Calculated properties

At the r²SCAN+rVV10 and r²SCAN level, monoclinic Ba$_3$Sb$_2$S$_7$ (space group C2/c) shows an electron Frohlich coupling of 2.08, an electron polaron binding of 56 meV, an electron polaron mass of 1.2 m_e, a hole Frohlich coupling of 4.13, a hole polaron binding of 116 meV and a mean longitudinal polar phonon of 26 meV.